First-principles data

compound & symmetry & system & method & remark & ΔE$_f$ [eV/atom] & measured \\
\hline
Hf5ZrMnZn5 & Imm2 & - & SevenNet-0 (machine-learned potential) & - & -0.2 & - \\
orthorhombic cobalt diselenide & - & - & r²SCAN & - & -0.3 & CoSe2 (Pa-3): formation enthalpy -105.5 kJ/mol (298.15 K, selected mean of calorimetric and electrochemical cell values) \\
ordered Zn$_{0.25}$Hg$_{0.75}$Te & P-43m, #215 & - & LDA & doubtful: it includes the strain energy of another functional's geometry & -0.2 & - \\
Be6NiZn & R-3m & - & HSE & doubtful: it includes the strain energy of another functional's geometry & -0.1 & - \\
Mn$_3$Cr$_5$Fe$_3$Si$_5$ & R3m, #160 & - & LDA & doubtful: it includes the strain energy of another functional's geometry & -0.3 & - \\
Co4PtNi3 & R3m & - & MACE-MPA-0 (machine-learned potential) & - & 0.0 & - \\
Hf2Co2Au & P4/mbm & - & GGA-PBEsol & - & -0.5 & - \\
BaScAu & P4/nmm, #129 & - & BEEF-vdW & doubtful: it includes the strain energy of another functional's geometry & -0.5 & - \\
PdCu$_5$Ag$_3$ & Imm2, #44 & - & r²SCAN & - & 0.0 & - \\
Cs$_4$Ca$_4$AsPSb$_2$ & I4mm, #107 & - & PET-OMat-S (machine-learned potential) & - & -0.8 & - \\
Au$_4$CuGa & Cmmm, #65 & - & AM05 & doubtful: it includes the strain energy of another functional's geometry & -0.1 & - \\
BiInSe3 & Pnma & - & GAM & doubtful: it includes the strain energy of another functional's geometry & -0.3 & - \\
Lu$_4$SO$_7$ & Cm, #8 & - & r²SCAN+D4 & - & -2.9 & - \\
Pd$_{25}$Ge$_9$ & P-3, #147 & - & r²SCAN+SOC & - & -0.4 & - \\
InGaZnO4 & R3m & - & SevenNet-l3i5 (machine-learned potential) & - & -1.6 & - \\
Cs$_2$SnZn$_2$Te$_4$ & C2/m, #12 & - & vdW-DF3-opt1 & doubtful: it includes the strain energy of another functional's geometry & -0.7 & - \\
La2Pt3AgSi4 & P-4m2 & - & rVV10 & - & -0.9 & - \\
CoIrPd$_6$Zn$_8$ & I4/mmm, #139 & - & SOGGA & - & -0.4 & - \\
AgP$_2$F$_{12}$ & P-1, #2 & - & PET-MAD-S 1.6 (machine-learned potential) & doubtful: it includes the strain energy of another functional's geometry & -2.5 & - \\
Zr$_3$Hf$_2$TiPd$_6$ & Cmmm, #65 & - & LDA & doubtful: it includes the strain energy of another functional's geometry & -0.6 & - \\
ordered SrSe$_{0.25}$Te$_{0.75}$ & Cmmm, #65 & - & r²SCAN & - & -2.1 & - \\
Co$_2$CuSn$_4$ & R-3m, #166 & - & HSE & doubtful: it includes the strain energy of another functional's geometry & 0.1 & - \\
SrScAs & I4/mmm, #139 & - & r²SCAN & - & -1.1 & - \\
nickel monoboride & I4$_1$/amd, #141 & - & HSE & doubtful: it includes the strain energy of another functional's geometry & -0.2 & NiB (orthorhombic, Cmcm): formation enthalpy -46.4 kJ/mol, or -0.24 eV/atom (298 K) \\
Na3InP2 & P21/c & - & GGA-PBEsol & - & -0.4 & - \\
SrIrCoB$_2$ & I-4m2, #119 & - & LDA & doubtful: it includes the strain energy of another functional's geometry & -0.5 & - \\
RuCoNiAl & I-4m2, #119 & - & MACE-MPA-0 (machine-learned potential) & - & -0.2 & - \\
Hf$_2$PdSi$_2$ & Immm, #71 & - & MS0 & doubtful: it includes the strain energy of another functional's geometry & -0.8 & - \\
Co$_2$Ni$_3$Si$_{10}$ & Immm, #71 & - & vdW-DF-cx & doubtful: it includes the strain energy of another functional's geometry & -0.4 & - \\
CaCdI$_4$ & C2/m, #12 & isolated sheet, 1 layer & rVV10 & - & -1.4 & - \\
NiGe$_4$ & P4/nbm, #125 & - & LDA & doubtful: it includes the strain energy of another functional's geometry & -0.1 & - \\
Rb$_6$Tl$_3$As$_2$P & C2, #5 & - & MACE-MPA-0+D3(BJ) (machine-learned potential) & - & -0.2 & - \\